Simulation summary

B1 MgO, O interstitial, charge +1, spin 1/2, about C2h symmetry, nucleus: Mg with 6 O at 1.97 to 2.12 Å, 2.12 Å from the atom with the most spin, mean of 2 alike by HSE06 (remark: the isotropic part lacks core polarization) → isotropic HFCC of magnesium-25 1.23 MHz, dipolar hyperfine constant b(²⁵Mg) with A∥ = a + 2b -0.48 MHz